DFT results

Compound & Case & Theory & Breaking C-Si bond distance at the TS [Å] & Magnitude of the imaginary vibrational wavenumber at the saddle point, slab kept rigid [cm⁻¹] & net Bader charge on the adsorbate in the activated complex [e] & ZPE difference between transition state and initial state [eV] \\
\hline
surface step SiH$_{3}$CH$_{3}$* → CH$_{3}$* + SiH$_{3}$* on Si-terminated C54-TiSi$_{2}$(111) with a preadsorbed Si coverage of 8.8 nm⁻² & 1.36 nm² of surface per periodic cell & rev-vdW-DF2 & 2.24 & 292 & 0.01 & -0.04 \\